Calculated properties

When the point defect Co_Ge in zincblende Ge0.5Si0.5 [No. 216] is calculated with DD-RSH-CAM (remark: less sure for a partly filled d or f shell; this method missed its lab check), the trap level E_t − E_v (−/0) is 0.56 eV and the trap depth E_c − E_t (−/0) is 0.45 eV. We ran dielectric-dependent range-separated hybrid r2SCAN on an adatom of Cl on free-standing monolayer phosphorene (remark: such values missed their lab check) and found that its trap level E_t − E_v (0/+) is 0.49 eV, its trap depth E_c − E_t (0/+) is 1.66 eV, its ε(+1/0) vs. vacuum is -5.27 eV, its trap level E_t − E_v (−/0) is 1.43 eV, its trap depth E_c − E_t (−/0) is 0.72 eV and its ε(0/-1) vs. vacuum is -4.32 eV. When P on Be's site in wurtzite BeO [P63mc] is calculated with DD-RSH-CAM (remark: a charge may not be stable; the host's gap may be too wide), the trap level E_t − E_v (0/+) is 7.28 eV, the trap depth E_c − E_t (0/+) is 4.39 eV, the trap level E_t − E_v (−/0) is 7.31 eV and the trap depth E_c − E_t (−/0) is 4.36 eV. We ran HISS on the point defect C_i in monoclinic hafnium(IV) oxide (μ_tot(q = +3) = 1 μB, μ_tot(q = +2) = 0 μB, q = +3 in a metastable atomic configuration) (remark: one charge is never the lowest (negative U); this method missed its lab check) and found that its trap level E_t − E_v (2+/3+) is 1.29 eV and its trap depth E_c − E_t (2+/3+) is 5.28 eV. We ran rev-vdW-DF2 on Nb_Zr in free-standing monolayer 1T-ZrS2 (remark: such values missed their lab check) and found that its trap level E_t − E_v (0/+) is 0.75 eV, its trap depth E_c − E_t (0/+) is 0.39 eV, its ε(+1/0) vs. vacuum is -5.85 eV, its trap level E_t − E_v (−/0) is 1.17 eV, its trap depth E_c − E_t (−/0) is -0.03 eV and its ε(0/-1) vs. vacuum is -5.42 eV. When free-standing 2H-MoS2 monolayer with an adsorbed W atom is calculated with r2SCAN+rVV10 (remark: the same atoms are lower as another defect; such values missed their lab check), the trap level E_t − E_v (−/0) is 1.73 eV, the trap depth E_c − E_t (−/0) is 0.04 eV and the ε(0/-1) vs. vacuum is -4.43 eV. We ran dielectric-dependent range-separated hybrid r2SCAN on an in-plane V_Se–V_Se divacancy in free-standing monolayer 1T-PtSe2 (remark: an unsure charge correction; such values missed their lab check) and found that its trap level E_t − E_v (+/2+) is -0.05 eV, its trap depth E_c − E_t (+/2+) is 2.53 eV and its ε(+2/+1) vs. vacuum is -6.50 eV. When the point defect Cr_i in anosovite-type tritantalum pentanitride is calculated with HSE06 hybrid DFT (remark: a lower state may be missing; less sure for a partly filled d or f shell; a charge may not be stable; an unsure finite-size correction; this method missed its lab check), the trap level E_t − E_v (3+/6+) is 0.13 eV and the trap depth E_c − E_t (3+/6+) is 2.15 eV.